DFT results

The F–C complex (FO–CO) in polar orthorhombic HfO$_{2}$ (Pca2$_{1}$) (charge 0, spin 1/2, on the O site with 3 Hf at a mean 2.10 Å and the O site with 4 Hf at a mean 2.18 Å, about C1 symmetry, nucleus: O with 3 Hf at 2.07 to 2.12 Å, 4.27 Å from the atom with the most spin) was studied in r²SCAN on HSE06 geometries (remark: this charge is never the stable one; the electron may be partly the host's own), where its ¹⁷O NQCC equals 1.73 MHz and its Voronoi spin population of the atom equals 0.020 electrons.